With r2SCAN+rVV10, we obtain for a RhAl(001)/KNbO3(001)/RhAl(001) capacitor (P4mm film, Rh-terminated electrodes) under short-circuit boundary conditions (N = 16 cation planes, terminations NbO2 (bottom) and KO (top), RhAl electrodes, CsCl structure, in-plane lattice set by the film, sharp interfaces, single domain, P toward the top interface, planes indexed from the interface that P points away from) (remark: not checked against measurements; the electrode is strained by up to 5.6%) a mean cation Bader charge in cation plane 1 of 2.61 e, a mean cation Bader charge in cation plane 2 of 0.84 e, a mean cation Bader charge in cation plane 3 of 2.84 e, a mean cation Bader charge in cation plane 4 of 0.83 e, a mean cation Bader charge in cation plane 5 of 2.85 e and a mean cation Bader charge in cation plane 6 of 0.83 e. Calculations on the band of the antisymmetric deformation of GeH3 bonded to Si (2 modes per cell) at the reacting site after the step GeH4(g) → GeH3* + H* (at the two atoms of one dimer (bare Si and bare Sn)) on clean Si(001)-2×1 (2.4 nm² cell) with rev-vdW-DF2 (remark: not checked against measurements; the product may have lower forms) yield an infrared intensity (per cell, field normal to the surface) of 2.4 km/mol.